DFT results

BaH5O3Cl (space group P4/nmm), substitutional Y on the Ba site (YBa), on 1 of 4 sublattice sites | vdW-DF2 (remark: doubtful: the moment doesn't fit the electron count, so bands are partly filled on this k-mesh) | total magnetization of the cell: 0.880 μB | highest spin magnetic moment among all atomic sites: 0.579 μB
Ca2Cr2O5 (space group Cm), substitutional Co on the Cr site (CoCr) (4-fold site), on 1 of 8 sublattice sites | DFT (r2SCAN) (remark: not the ground state) | total magnetization of the cell: 23 μB | highest spin magnetic moment among all atomic sites: 2.505 μB